Computed values

At the HSE06 level, Y2AsSb (space group P3m1) (at 6 GPa) shows a mean density of states in a window of roughly ±0.2 eV centred on E$_{F}$ of 0.119 states/eV per atom. According to r2SCAN, rhombohedral Pd$_{3}$Si$_{4}$ (space group R-3m, no. 166) has a mean density of states in a window of roughly ±0.2 eV centred on E$_{F}$ of 0.312 states/eV per atom.